Computed values

ScSbSe3 in P21/m by r2SCAN+D4 => shear modulus μ 16 GPa, tensile modulus 41 GPa
ferroelectric LiTaO3 by r2SCAN+D4 => net magnetic moment μ 0.0 Bohr magnetons per atom
orthorhombic SrCa2Ti2O7 in Cmc21, No. 36 by HSE06 hybrid DFT => formation energy -3.2 eV per atom
Pr2Cu7Al3 in P2/m, (10-1) surface by r2SCAN meta-GGA => γ_surf 1.4 J m⁻²
orthorhombic HgCd2S3 in Imm2, No. 44 by r2SCAN meta-GGA => atomic volume 26 Å^3/atom
monoclinic Ho3Sc2S7 in Cm, No. 8 by Meep, on r2SCAN => WGP extinction ratio at 365 nm 9.8 dB, 365 nm transmittance as a wire-grid polarizer 82 %
tetragonal Sr3Sc2O5I2 in I4/mmm, No. 139 by a learned potential, harmonic, on a structure that the potential relaxed and DFT didn't => lowest Γ-point optical phonon frequency from a machine-learned potential (negative if imaginary) -15 1/cm, highest Γ-point phonon frequency without LO-TO splitting (machine-learning potential) 784 1/cm, phonon ω_min over cell-doubling q (ML potential, < 0 if imaginary) -63 1/cm, MLIP minimum phonon frequency ω_min (negative if imaginary, otherwise 0) -63 1/cm, highest phonon wavenumber calculated with a machine-learning force field 837 1/cm
Ag2CdGeTe4 in I-4 by r2SCAN+rVV10 => r2SCAN phonon thermal conductivity in the a direction at 300 K from Boltzmann transport theory 0.84 W/m·K, κ_lat,b (300 K, BTE, r2SCAN) 0.84 W/m·K, κL,c(300 K) from DFT (r2SCAN) + phonon BTE 0.78 W/m·K, phonon mean free path at 50% cumulative lattice thermal conductivity at 300 K (BTE, r2SCAN) 30.7 nm, isotopically pure average lattice thermal conductivity at 300 K (r2SCAN, BTE) 0.83 W/m·K, four-phonon contribution to the total scattering rate of heat-carrying phonons at 300 K (BTE, r2SCAN) 30.0 %
α-SrCr2O4(011) slab by r2SCAN meta-GGA => γ_surf 1.4 J m⁻²
K2Zn3GeP4 in C222 by r2SCAN+rVV10 => formation energy -0.4 eV per atom
orthorhombic Li3Ni4Cu in Pmna, No. 53 by r2SCAN meta-GGA => net magnetic moment μ 0.2 Bohr magnetons per atom
VIrBe4 in P63mc by r2SCAN meta-GGA => theoretical electronic band gap 0.0 eV
orthorhombic Rb2PtS2 in Immm, No. 71 by r2SCAN+rVV10 => formation energy -1.1 eV per atom
orthorhombic Na2PdP in Cmcm, No. 63 by GGA-PBEsol => calculated density 3.81 g/cc, energy relative to competing phases 41 meV per atom, Fermi-level density of states 0.65 per eV per atom
cubic Sc3ZnO in Pm-3m, No. 221 by r2SCAN meta-GGA => calculated density 4.36 g/cc, energy relative to competing phases -52 meV per atom, Fermi-level density of states 0.42 per eV per atom
cubic NbSn in P213, No. 198 by r2SCAN meta-GGA => shear modulus μ 46 GPa, tensile modulus 125 GPa
Hf2GaC in P63/mmc by r2SCAN meta-GGA => intermediate-to-maximum principal plasma frequency ratio 1, solar absorption efficiency of a flat surface 48 %, daylight transmittance at a film thickness of 200 nm 0.00 %, plasmonic quality factor −ε1/ε2 at 555 nm 0.00, power reflection coefficient at 555 nm 48 %, reflectivity difference ΔR between polarisations at λ = 555 nm 2 points
tetragonal Na2HgO2(001) slab in I4/mmm, No. 139 by r2SCAN+rVV10 => γ_surf 0.5 J m⁻²
AgVS2 in P63/mmc, (10-10) surface by r2SCAN meta-GGA => electron work function 4.7 eV
rhombohedral Hf2Te3(0001) slab in R-3, No. 148 by r2SCAN+rVV10 => γ_surf 0.8 J m⁻²
monoclinic Y2IrGa in P21/m, No. 11 by r2SCAN meta-GGA => calculated density 8.10 g/cc, energy relative to competing phases 35 meV per atom, energy of cohesion 5.37 eV per atom, Fermi-level density of states 0.82 per eV per atom
tetragonal NdScGe in I4/mmm, No. 139 by r2SCAN meta-GGA => B0 71 GPa
hexagonal LaCuSi in P63/mmc, No. 194 by phonons alone in r2SCAN, at 300 K => electron MFP at 300 K from r²SCAN 9.2 nm
rhombohedral NdW6Se8 in R-3, No. 148 by r2SCAN+rVV10 => calculated density 10.04 g/cc, energy relative to competing phases 158 meV per atom, Fermi-level density of states 0.47 per eV per atom
CaAg6Ge2 in P4/mmm by r2SCAN+rVV10 => net magnetic moment μ 0.0 Bohr magnetons per atom
orthorhombic K2CuBr3(001) slab in Pnma, No. 62 by r2SCAN meta-GGA => γ_surf 0.2 J m⁻²
orthorhombic Tm3AsS2 in Immm, No. 71 by r2SCAN meta-GGA (remark: 4f moments left out) => net magnetic moment μ 0.0 Bohr magnetons per atom
tetragonal Ba4Hf3O10 in I4/mmm, No. 139 by AMSET (on r2SCAN's bands) => electron mobility in the photodiode 31.6 cm²/Vs, hole drift mobility in the photodiode 4.8 cm²/Vs
tetragonal MgCd2ZnTe4 in I-4, No. 82 by r2SCAN meta-GGA => formation energy -0.7 eV per atom
monoclinic K2NdAs5O15 in Cc, No. 9 by DD-r2SCANH (remark: 4f levels left out) => offset of the lowest direct gap above the band gap computed with DD-r²SCANH 0.00 eV
trigonal HfTeS in P3m1, No. 156 by vdW-DF-cx => calculated density 7.37 g/cc, energy relative to competing phases 14 meV per atom, Fermi-level density of states 0.25 per eV per atom
MgCr2O4 in Fd-3m by HSE06 hybrid DFT => thermal-conductivity-weighted median phonon mean free path at 300 K from HSE06 BTE calculations 261.3 nm, τ_4ph⁻¹/τ_tot⁻¹ for heat-carrying phonons at T = 300 K (HSE06, Boltzmann equation) 3.0 %